DFT (r2SCAN) predicts that AuInSn [P63mc] has a density of 9.782 g/cm³, a mean distance to the nearest neighbour of 2.836 Å, a lattice constant a of 4.510 Å, a lattice constant c of 8.297 Å and a shortest distance from Au to another atom of 2.824 Å.

DFT (r2SCAN) predicts that Ag1 La1 Mg2 [#216] has an energy of formation of -0.19 eV per atom.

GLLB-SC gives B2AsSb [R3m] (+3% uniaxial strain along [1-100]) a theoretical smallest direct gap of 1.127 eV.

LAK predicts that ordered Ga0.5Al0.5BN2 [#6] (+3% biaxial strain in the (010) plane) has an energy relative to the unstrained cell of 29.24 meV/atom and a mean in-plane stress, positive in tension of 18.70 GPa.

GAM gives CaS3 [Aea2] (-2.25% biaxial strain in the (001) plane) an energy relative to the unstrained cell of 4.050 meV/atom and a mean in-plane stress, positive in tension of -1.197 GPa.

PET-OMat-S (machine-learned potential) predicts that Li2Sr2PBi [P-6m2] has a lowest optical phonon at the zone centre (negative if imaginary) of 66.64 cm⁻¹.

DFT (r2SCAN) predicts that NbRh [P4/mmm] (remark: without LO-TO splitting) has a top optical phonon of 220 cm⁻¹.

r²SCAN-L gives AuIn [I41/amd] a density of states within about 0.2 eV of the Fermi level of 0.397 states/eV per atom.

hybrid DFT (HSE06) predicts that Ga1 O5 Sr1 Ta1 [#15] (remark: doubtful: it includes the strain energy of another functional's geometry) has an energy of formation of -2.80 eV per atom.

DFT (r2SCAN) gives CoSi [Pnma] (+1.2% biaxial strain in the (001) plane) a longest distance from Co to its first shell of neighbours of 2.353 Å and a strain normal to the (001) plane of -0.935 %.

DFT (PBEsol) gives Br1 Fr2 I3 In1 Tl1 [#6] (remark: doubtful) a hole mass (harmonic mean over directions) of 0.916 m_e.

hybrid DFT (HSE06) predicts that Bi1 Rb1 S2 [#160] has a volume of 28.9 Å³ per atom.